Computed values

[PET-OMat-S (machine-learned potential)] ordered Hf0.25Zr0.5Ti0.25N [Pmm2]: incompressibility = 231 GPa
[LDA] RuSi2 [Fm-3m]: volume = 14.7 Å³/atom
[PBEsol] Bi3GaIn2 [Imm2]: volume = 35.8 Å³/atom
[HSE06@PBE] Y3GaN4 [P3m1], at 8 GPa: computed band gap Eg = 1.71 eV